First-principles data

Task: estimate the HSE result for a neutral vacancy on the N sublattice (V_{N}) (next to 4 Nb and 2 Ta) in monoclinic Ta2NbCN2 (space group Cm, No. 8) (calculated in a cell of 36 atoms).
Answer: density of states within about 0.4 eV of the Fermi energy 0.334 states/eV per atom

Q: What does HSE give for a neutral vacancy on the S sublattice (V_{S}) (site 2 of 7) in monoclinic Mo3ReS7Te (space group Pm, No. 6) (calculated in a cell of 24 atoms) (remark: doubtful: the cells may be in different spin or electronic states, so their differences needn't come from the stated change)?
A: The density of states within about 0.4 eV of the Fermi energy is 0.206 states/eV per atom, the DOS spin polarization near EF is 17.45 %, the total spin moment per cell is 1.106 μB and the largest atomic spin magnetic moment is 0.371 μB.

Q: What does GGA-PBEsol give for Ag incorporated on the Zn sublattice (Ag_{Zn}) (site 3 of 3) in tetragonal Y2Au3Zn4Al (space group P-4m2, No. 115) (1/16 substitution)?
A: The density of states within about 0.4 eV of the Fermi energy is 0.466 states/eV per atom.

Task: estimate the r²SCAN result for Cd substituting for Mg (next to 10 Mg) in CaMg11Pd (space group C2/m) (9.09% Cd).
Answer: density of states within about 0.4 eV of the Fermi energy 0.428 states/eV per atom

Task: estimate the vdW-DF2 result for P incorporated on the C sublattice (P_{C}) (site 2 of 4) in rhombohedral Ta3Nb4C7 (space group R-3m, No. 166) (doped with 14.3% phosphorus).
Answer: density of states within about 0.4 eV of the Fermi energy 0.377 states/eV per atom

Task: estimate the SOGGA result for a neutral vacancy on the As sublattice (V_{As}) (site 1 of 2) in monoclinic Y6As3TeS2 (space group C2/m, No. 12) (calculated in a cell of 36 atoms).
Answer: density of states within about 0.4 eV of the Fermi energy 0.395 states/eV per atom

Q: What does r2SCAN+SOC give for Zr incorporated on the Ti sublattice (Zr_{Ti}) (next to 8 Ti) in tetragonal Ti5Nb2Au (space group I4/mmm, No. 139) (1/20 substitution)?
A: The density of states within about 0.4 eV of the Fermi energy is 1.398 states/eV per atom.

Q: What does r²SCAN give for cubic V12GaCoRh2 (space group Fm-3, No. 202)?
A: The density of states within about 0.4 eV of the Fermi energy is 1.017 states/eV per atom and the energy of mixing ΔE_mix (reference states: V6GaRh and V6CoRh, both in space group Pm-3) is 7.198 meV/atom.

Q: What does r²SCAN give for trigonal Zr10ZnCdPb6 (space group P-31m, No. 162)?
A: The density of states within about 0.4 eV of the Fermi energy is 0.702 states/eV per atom and the energy of mixing ΔE_mix (reference states: Zr5CdPb3 and Zr5ZnPb3, both in space group P63/mcm) is 3.805 meV/atom.

Q: What does HSE give for a neutral vacancy on the Co sublattice (V_{Co}) in filled skutterudite Co4SnSb12 (calculated in a cell of 34 atoms)?
A: The density of states within about 0.4 eV of the Fermi energy is 0.274 states/eV per atom.

Q: What does LDA give for Cd incorporated on the Ga sublattice (Cd_{Ga}) in Mo2GaC MAX phase (space group P6_3/mmc, No. 194) (1/8 substitution)?
A: The density of states within about 0.4 eV of the Fermi energy is 0.581 states/eV per atom.

Q: What does GGA-PBEsol give for hexagonal LaPdGa (space group P-62m, No. 189)?
A: The density of states within about 0.4 eV of the Fermi energy is 0.610 states/eV per atom.

Q: What does LDA give for HfZr3SiC2 (space group Cmcm)?
A: The density of states within about 0.4 eV of the Fermi energy is 0.481 states/eV per atom.

Q: What does GGA-PBEsol give for Pb incorporated on the Ti sublattice (Pb_{Ti}) in tetragonal Ti4O5 (space group I4/m, No. 87) (1/16 substitution)?
A: The density of states within about 0.4 eV of the Fermi energy is 0.468 states/eV per atom.

Q: What does MS-B86bl give for trigonal CV2 (space group P-3m1, No. 164)?
A: The density of states within about 0.4 eV of the Fermi energy is 0.545 states/eV per atom.

Q: What does r²SCAN give for As substituting for Ge (next to 3 Ge and 1 Sn) in Sn3Ge2 (space group Cm) (1 in 12)?
A: The density of states within about 0.4 eV of the Fermi energy is 0.113 states/eV per atom.